First-principles data

Within r²SCAN+rVV10, chalcopyrite copper gallium ditelluride (I-42d) (species: Te) is found to have a ΔE_rxn for Te(s) release of 0.43 eV per Te atom and a first-step mass loss due to Te release of 43.8 %.